Calculated properties

formula	symmetry	method	maximum refractive index n over all polarization directions	mean Born effective charge Z* of bismuth [e]
Bi2CdTe4	R-3m	derived from perturbation theory for the dielectric response (r2SCAN)	4.66	5.11